Q: What does r2SCAN+rVV10 give for a lone iridium adatom at an A step on Ir(111) whose edge has zinc in every second site (remark: this method missed its lab check on metal adatoms; the adatom is metastable, as it's lower once it enters or rearranges the surface; the added element's arrangement is assumed)?
A: The Ead at the lower side of the step edge (isolated-atom reference, negative = stable) is -6.982 eV.

Q: What does DFT-PBEsol give for a lone rhodium adatom at an A step on Rh(111) whose edge has manganese in every second site (remark: the same calculation in r2SCAN+rVV10 missed its lab check on metal adatoms; the adatom is metastable, as it's lower once it enters or rearranges the surface; the added element's arrangement is assumed)?
A: The Ead at the lower side of the step edge (isolated-atom reference, negative = stable) is -6.273 eV.

Q: What does r2SCAN+rVV10 give for a single Co adatom at an A step (with a square microfacet) of Al(111) (remark: this method missed its lab check on metal adatoms; the adatom is metastable, as it's lower once it enters or rearranges the surface)?
A: The Ead at the lower side of the step edge (isolated-atom reference, negative = stable) is -4.498 eV.

Task: estimate the DFT-PBEsol result for a lone Cu adatom at an A-type step edge on the Cu(111) surface (remark: the same calculation in r2SCAN+rVV10 missed its lab check on metal adatoms).
Answer: Ead at the lower side of the step edge (isolated-atom reference, negative = stable) -3.775 eV